Computed values

Formula  Symmetry  Method  Remark  Transverse sound velocity vt of the polycrystalline aggregate [km s⁻¹]  θD^el [K]
Hf3Al2B4  R32  PBEsol  -  3.705  529.4
monoclinic Ag2Au2SnPbO4  C2, no. 5  MACE-MPA-0 (machine-learned potential)  -  1.138  145.2
triclinic Be2Ge2PBi2As  P1, no. 1  PET-OMat-S (machine-learned potential)  -  2.432  280.3
tetragonal MnCo5Pt2  I4/mmm, no. 139  SevenNet-l3i5 (machine-learned potential)  -  2.759  395.2
Rb3Cr3TeS5  Cm  PET-OMat-S (machine-learned potential)  -  2.548  294.6
orthorhombic Zr3GeO8  Pmmm, no. 47  HSE06  -  4.306  626.1
tetragonal Sc6Co2NiPt3  I4mm, no. 107  PET-OMat-S (machine-learned potential)  -  2.104  275.2
orthorhombic Ba4CuAg7  Fmm2, no. 42  SevenNet-0 (machine-learned potential)  -  1.544  164.5
monoclinic ZnPb3S4  C2/m, no. 12  r2SCAN  doubtful: it relaxed to a cell whose proportions differ from the given one's by over 8%  1.615  180.5
orthorhombic AgCuZn2  Pmmn, no. 59  PBEsol  -  1.784  250.5
orthorhombic K3H2F  Immm, no. 71  PBEsol  -  2.666  320.4
monoclinic yttrium(III) selenide (Y2Se3)  C2/m, no. 12  r2SCAN  -  2.499  268.4